DFT results

- cesium copper chloride (Cs₂CuCl₇) (I4/mmm): r2SCAN+rVV10 magnitude of CQ(Cu) 62.9 MHz, highest nuclear quadrupole resonance frequency of copper 31.5 MHz
- intermetallic LaPd₂Bi (P6₃/mmc): r²SCAN magnitude of CQ(Pd) 34.9 MHz, highest nuclear quadrupole resonance frequency of palladium 10.5 MHz, zz component of the Bi electric-field-gradient tensor in its principal axis system -33.1 ×10²¹ V/m², electric field gradient asymmetry η at the bismuth nucleus 0.00, magnitude of CQ(Bi) 337 MHz, highest nuclear quadrupole resonance frequency of bismuth 56.2 MHz
- BaCo₂O₁₄P₄ (P-1): r2SCAN+U magnitude of CQ(Co) 215 MHz, highest nuclear quadrupole resonance frequency of cobalt 45.7 MHz
- hafnium nickel arsenide (HfNi₇As₂) (I4/mmm): r²SCAN magnitude of CQ(As) 18.4 MHz, highest nuclear quadrupole resonance frequency of arsenic 9.19 MHz